1. As1 Co8 (I4/mmm), double counting: fixed, bands: r2scan, kelvin: 600: r2SCAN+DMFT at 600 K with a fixed double counting, paramagnetic, with an assumed rate for phonons DMFT-calculated specific electrical resistance at 600 K 48 uOhm cm
2. Cu2Sb-type manganese aluminum germanide (P4/nmm), double counting: fixed, bands: r2scan, kelvin: 600: r2SCAN+DMFT at 600 K with a fixed double counting, paramagnetic, with an assumed rate for phonons DMFT-calculated specific electrical resistance at 600 K 312 uOhm cm, S(600 K) from paramagnetic DMFT -11 μV K⁻¹
3. Cu6 Li1 Mn1 (Fm-3m), double counting: fixed, bands: r2scan, kelvin: 600: r2SCAN+DMFT at 600 K with a fixed double counting, paramagnetic, with an assumed rate for phonons DMFT-calculated specific electrical resistance at 600 K 62 uOhm cm, DMFT Seebeck coefficient at 600 K 45 μV K⁻¹
4. Fe7 Ti6 (I4/mmm), double counting: fixed, bands: r2scan, kelvin: 600: r2SCAN+DMFT at 600 K with a fixed double counting, paramagnetic, with an assumed rate for phonons (remark: with mostly assumed scattering) DMFT-calculated specific electrical resistance at 600 K 121 uOhm cm
5. B6 Co20 Ta2 V1 (Fm-3m), double counting: fixed, bands: r2scan, kelvin: 600: r2SCAN+DMFT at 600 K with a fixed double counting, paramagnetic, with an assumed rate for phonons DMFT-calculated specific electrical resistance at 600 K 98 uOhm cm
6. hexagonal Fe$_3$Sn, double counting: fixed, bands: r2scan, kelvin: 600: r2SCAN+DMFT at 600 K with a fixed double counting, paramagnetic, with an assumed rate for phonons DMFT-calculated specific electrical resistance at 600 K 134 uOhm cm, S(600 K) from paramagnetic DMFT -8 μV K⁻¹
7. Fe4 Mn1 Nb3 Sb4 (P-43m), double counting: fixed, bands: r2scan, kelvin: 600: r2SCAN+DMFT at 600 K with a fixed double counting, paramagnetic, with an assumed rate for phonons DMFT-calculated specific electrical resistance at 600 K 1791 uOhm cm
8. Co5 Pt4 (I4/mmm): r2SCAN+DMFT at 600 K with a fixed double counting, paramagnetic, with an assumed rate for phonons DMFT-calculated specific electrical resistance at 600 K 29 uOhm cm